First-principles data

Within DFT-HSE06, a defect pair of Al-site Hf and a La-site vacancy in rhombohedral perovskite lanthanum aluminate (in its lowest form at each charge) (remark: rough, as the host's stress is far from linear; the supercell may bias an open shell's anisotropy; it may have changed its form; not checked against measurements) is found to have a thermodynamic transition level (-1/-2) relative to the valence band maximum, uniaxial stress along [100] giving +1% strain, energetically preferred orientation of 0.702 eV.